Within HSE06 hybrid DFT, an O vacancy close to the o-Hf$_{0.5}$Zr$_{0.5}$O$_{2}$(100)/a-SiO$_{2}$ heterointerface (3.0 Å into orthorhombic Hf$_{0.5}$Zr$_{0.5}$O$_{2}$ from interface 1, site bonded to 2 Hf + 2 Zr) (remark: one site in one model; this method missed its lab check) is found to have a Fermi contact coupling of 91Zr at the atom carrying the most spin, charge state -1 of 48.4 MHz.